[r²SCAN] Sc3PdO (scandium palladium oxide) [I4/mcm, #140], (100)-oriented surface, 9.0 Å film: computed band gap = 0.00 eV
[MS-PBEl] CaPtGa intermetallic [P-6m2, #187], (11-20)-oriented surface, 4.3 Å film (remark: doubtful): density of states within about 0.2 eV of the Fermi level = 0.518 states/eV per atom
[HSE06+D3] TiSnS3Se [Pm]: lattice constant a = 6.078 Å, lattice constant b = 3.562 Å, lattice constant c = 12.43 Å, density = 4.216 g/cm³, mean distance to the nearest neighbour = 2.465 Å, β of the conventional cell = 90.14 °
[r²SCAN] MgGaAs (magnesium gallium arsenide) [C2, #5], (100)-oriented surface, 11.1 Å film: electron affinity = 4.22 eV
[r²SCAN] CaAgAuGeS2Se2 [C2, #5] (remark: doubtful: the cell and its end members may not have kept one structure): energy of mixing from CaAu2GeS2Se2 and CaAg2GeS2Se2 in the C2 structure = 6.220 meV/atom
[BEEF-vdW] Ag2CuIn4 [C2/m], (110) surface, 4.1 Å film (remark: doubtful: it includes the strain energy of another functional's geometry): surface energy = 0.59 J/m²
[PBEsol] V2WFe intermetallic [Fm-3m, #225], (110)-oriented surface, 6.2 Å film (remark: doubtful): work function = 4.84 eV
[HSE06] Al3AsSb2 [I-4m2, #119], neutral Sb vacancy defect, 54-atom cell, from the pure elements (remark: doubtful: it includes the strain energy of another functional's geometry): formation energy = 3.78 eV
[SCAN+rVV10] La2Au3Ga5 intermetallic [P-4m2, #115], neutral Ga vacancy defect (site 2 of 4), 30-atom cell: density of states within about 0.4 eV of the Fermi level = 0.448 states/eV per atom
[r²SCAN+D3(BJ)] ScBi4SbTe9 [Cm, #8], Ge-on-Bi substitution (site 3 of 4), 1 in 12: lattice constant a = 20.90 Å, lattice constant b = 4.292 Å, lattice constant c = 14.40 Å, mean distance from the doped site to its 6 nearest neighbours = 3.053 Å, change in volume per atom = -1.602 %
[r²SCAN+SOC] Au4Al intermetallic [Cmmm, #65], (010)-oriented surface, 19.5 Å film: computed band gap = 0.00 eV [measured: bulk Au4Al (cubic): band gap = 0 eV (metallic, no gap)]
[r²SCAN] Li2FeBr4 (lithium iron bromide) [Cmmm, #65]: largest spin moment on one atom = 3.615 μB